compound; symmetry; theory; result
orthorhombic Cu2InVS4; Ama2; HSE06 hybrid DFT; calculated band gap 2.1 eV
trigonal TlBiCoCl6; P312; r2SCAN+U+rVV10; net magnetic moment 0.3 μB/atom
monoclinic AgMn2Se4; P2/m; r2SCAN meta-GGA; "mean Bader basin volume (Ag) 19.0 Å³; mean Bader basin volume (Mn) 10.8 Å³; mean Bader basin volume (Se) 28.0 Å³"
trigonal BaGaGeH; P3m1; r2SCAN meta-GGA; mean electron effective mass 0.05 m_e
orthorhombic TiFeSi; Amm2; r2SCAN meta-GGA; "elastic constant (C44) 108 GPa; elastic constant (C55) 147 GPa; elastic constant (C66) 150 GPa"
rhombohedral Ni3AuSi6; R-3m; r2SCAN meta-GGA; "elastic constant (C11) 276 GPa; elastic constant (C12) 138 GPa; elastic constant (C13) 75.7 GPa; elastic constant (C33) 353 GPa; elastic constant (C44) 41.0 GPa; elastic constant (C14) -1.6 GPa"
orthorhombic Ca3Mg2Ag; Cmmm; r2SCAN meta-GGA; "mean Bader basin volume (Ca) 17.3 Å³; mean Bader basin volume (Mg) 39.6 Å³; mean Bader basin volume (Ag) 43.2 Å³"
monoclinic Tl2DyHoSe4; P2/m; r2SCAN+rVV10; "hole mass (normal to the ab plane) 0.16 m_e; hole mass (along a) 0.45 m_e; hole mass (along b) 0.45 m_e"
orthorhombic SrYAgSe3; Pnma; HSE06 hybrid DFT; calculated band gap 2.2 eV
ZrRuAl5; P4/mmm; r2SCAN meta-GGA; "nearest neighbours (Ru–Al) 2.48 Å; nearest neighbours (Al–Al) 2.70 Å; nearest neighbours (Zr–Al) 2.93 Å"
TbCrO4; I4122; r2SCAN+U; "elastic constant (C11) 239 GPa; elastic constant (C12) 60.4 GPa; elastic constant (C13) 91.8 GPa; elastic constant (C33) 326 GPa; elastic constant (C44) 50.3 GPa; elastic constant (C66) 15.9 GPa"
orthorhombic Sr3Pd2Zn3; Cmcm; r2SCAN meta-GGA; formation energy -0.5 eV/atom